At the MS2 level, AsBa2ISe2Sr2 (space group P2/m) (remark: doubtful: it includes the strain energy of another functional's geometry) shows an E_mix (ref. Ba4AsSe2I and Sr4AsSe2I, both P2/m) of 23.27 meV/atom.